With revPBE, we obtain for the (0001) surface plane of hcp copper (4.1 Å film) a density of electronic states g(E) within roughly 0.2 eV on either side of the Fermi level of 0.353 states/eV per atom.
Calculations on the (100) surface plane of orthorhombic zinc germanium nitride (11.0 Å film) with MACE-MPA-0 (machine-learned potential) yield an E_surf of 1.51 J/m2.
Calculations on the (010) surface of ZrTiNbN3 (Imm2) (6.6 Å film) with GGA-PBEsol yield an E_surf of 1.52 J/m2.
Calculations on the (110) surface plane of Cu3Ni2 (I4/mmm, #139) (7.0 Å film) with r²SCAN yield an E_vac − E_F of 4.78 eV.